Crystal  Symmetry  Case  Theory  Remark  Result
o-HfO2  Pca2_1, no. 29  F-H pair (F_O–H_i), most stable geometry for each charge state  hybrid DFT (HSE06)  the pair may not be bound; not checked against measurements  defect level E(+2/0) − E_v, hydrostatic strain with ΔV/V₀ = -1.5% 3.819 eV; defect level E(+2/0) − E_v, hydrostatic strain with ΔV/V₀ = +1.5% 3.826 eV; ε(+2/0) − E_VBM at +2% biaxial (001) strain 3.860 eV; (+2/0) charge transition level above the VBM at -1% strain under uniaxial stress along [100] 3.784 eV; (+2/0) charge transition level above the VBM at +1% strain under uniaxial stress along [100] 3.853 eV
vacuum-separated Hf0.5Zr0.5O2 (111) slab containing 5 cation layers and constructed from the monoclinic structure (space group P21/c)  -  alternating Hf and Zr planes, 2 O per surface per 49 Å² cell replaced by 2 F each  r²SCAN+rVV10  not checked against measurements  mean bond length of F bound to 1 cation (at the face with the higher vacuum level) 1.91 Å; mean Bader charge of F bound to 1 cation (at the face with the higher vacuum level) -0.69 e; average bond length d_avg of F coordinated to 2 metal atoms at the surface with higher E_vac 2.13 Å; avg. F Bader charge (bound to 2 cations, higher-E_vac face) -0.76 e; average bond length d_avg of O coordinated to 3 metal atoms at the surface with higher E_vac 2.12 Å; avg. O Bader charge (bound to 3 cations, higher-E_vac face) -1.29 e
Si(111) terminated with one H per outermost Si atom  -  etch step (*Si)GeHF2 → *SiH + GeF2(g) (GeF2 leaving), simulation cell with a 1.15 nm² cross-section parallel to the surface  transition-state theory on ωB97M-V//r²SCAN+rVV10 with a CCSD(T) cluster correction  r2SCAN+rVV10 missed its lab check on barriers  log10(k/s⁻¹) for barrier crossing at 25 °C -20.4; log10(k/s⁻¹) for barrier crossing at 250 °C -6.1; log10(k/s⁻¹) for barrier crossing at 600 °C 1.5
am-InGaZnO4  -  Zn atom (neighbours O at 1.98, 2.03, 2.07, 2.13 and 2.25 Å; nearest metal Ga at 3.02 Å; 2.31 Å from the defect) at interstitial H (charge 0; as H on metal; nearest metals Zn at 1.8 Å, Zn at 2.3 Å, In at 3.2 Å, Ga at 3.2 Å and In at 3.3 Å)  LAK on r²SCAN geometries  a learned potential made the glass; the structure isn't a minimum in HSE06; the isotropic part lacks core polarization; this form is never the stable one in HSE06  Fermi contact term a_iso for ⁶⁷Zn -12.7 MHz; ⁶⁷Zn hyperfine principal value (smallest in magnitude) -9.2 MHz; ⁶⁷Zn hyperfine principal value (intermediate in magnitude) -14.0 MHz; largest-magnitude ⁶⁷Zn A-tensor principal component -14.9 MHz